L21 NbNi₂Ga
functional: DFT (LDA)
average volume per atom: 12.6 Å³/atom